{"formula": "Rh-Au-Cd compound Rh4AuCd3", "sg": "P4/mmm, no. 123", "case": "cell parameters taken from Rh4AuIn3", "xc": "r2SCAN", "density of states within about 0.2 eV of the Fermi level [states/eV per atom]": 1.226}
{"formula": "Mn2CoPb", "sg": "F-43m", "xc": "r2SCAN", "density of states within about 0.2 eV of the Fermi level [states/eV per atom]": 0.205, "mean Fermi velocity [10⁵ m/s]": 7.806, "spin polarisation near the Fermi level [%]": 77.02, "largest spin moment on one atom [μB]": 3.862}
{"formula": "TiPd2Ag4", "sg": "C2/m", "xc": "BEEF-vdW", "density of states within about 0.2 eV of the Fermi level [states/eV per atom]": 0.498}
{"formula": "Ba2HfBiO6", "sg": "P-1", "case": "-0.8% biaxial strain in the (010) plane", "xc": "PBEsol", "density of states within about 0.2 eV of the Fermi level [states/eV per atom]": 0.247, "energy relative to the unstrained cell [meV/atom]": 1.375, "mean in-plane stress, positive in tension [GPa]": -1.707}
{"formula": "Zr-Ag-Ni-In compound Zr2AgNi3In2", "sg": "P-4m2, no. 115", "case": "under uniaxial strain of +3% in the [001] direction", "xc": "r2SCAN+SOC", "density of states within about 0.2 eV of the Fermi level [states/eV per atom]": 0.641}
{"formula": "Cu3Au-type PdCu3", "xc": "LDA", "remark": "doubtful: the k-mesh, or the interpolation on it, may be too coarse", "density of states within about 0.2 eV of the Fermi level [states/eV per atom]": 0.394, "mean Fermi velocity [10⁵ m/s]": 6.786}
{"formula": "TaMoIrRh", "sg": "Pmmm", "xc": "LDA", "density of states within about 0.2 eV of the Fermi level [states/eV per atom]": 0.759}
{"formula": "palladium boride (Pd2B)", "sg": "I4/mcm, no. 140", "xc": "r2SCAN", "density of states within about 0.2 eV of the Fermi level [states/eV per atom]": 0.367}
{"formula": "body-centered cubic lead", "case": "under uniaxial strain of +1% in the [001] direction", "xc": "PBEsol", "density of states within about 0.2 eV of the Fermi level [states/eV per atom]": 0.571, "mean Fermi velocity [10⁵ m/s]": 13.52, "energy relative to the unstrained cell [meV/atom]": -0.503, "uniaxial stress, positive in tension [GPa]": -0.371}
{"formula": "calcium silver germanide (Ca4Ag3Ge)", "sg": "R-3m, no. 166", "case": "at 1.5 GPa", "xc": "PBEsol", "density of states within about 0.2 eV of the Fermi level [states/eV per atom]": 0.418}
{"formula": "Tl2Sc2As2O", "sg": "I4/mmm", "xc": "r2SCAN+rVV10", "density of states within about 0.2 eV of the Fermi level [states/eV per atom]": 0.115}
{"formula": "Mn-Fe-Co-Ni compound MnFeCoNi", "sg": "I-4m2, no. 119", "case": "at 6 GPa", "xc": "PBEsol", "density of states within about 0.2 eV of the Fermi level [states/eV per atom]": 1.140, "mean Fermi velocity [10⁵ m/s]": 2.556, "spin polarisation near the Fermi level [%]": 36.42, "largest spin moment on one atom [μB]": 1.814, "magnetocrystalline anisotropy (positive for an easy axis) [meV/atom]": 0.024, "magnetocrystalline anisotropy per volume (positive for an easy axis) [MJ/m³]": 0.378}
{"formula": "zirconium aluminum germanide (Zr5Al2Ge3)", "sg": "R-3m, no. 166", "xc": "r2SCAN", "density of states within about 0.2 eV of the Fermi level [states/eV per atom]": 0.452}
{"formula": "lead sulfide (Pb4S3)", "sg": "R-3m, no. 166", "xc": "r2SCAN+SOC", "density of states within about 0.2 eV of the Fermi level [states/eV per atom]": 0.382}
{"formula": "Rh-Pt-Ag-Al compound RhPtAgAl", "sg": "F-43m, no. 216", "case": "at 10 GPa", "xc": "LDA", "density of states within about 0.2 eV of the Fermi level [states/eV per atom]": 0.578, "mean Fermi velocity [10⁵ m/s]": 4.424}
{"formula": "V-Cu-Cd compound VCuCd2", "sg": "P4/mmm, no. 123", "xc": "PBEsol+SOC", "remark": "not the ground state", "density of states within about 0.2 eV of the Fermi level [states/eV per atom]": 0.818, "largest spin moment on one atom [μB]": 1.752, "largest orbital moment on one atom, in size [μB]": 0.035}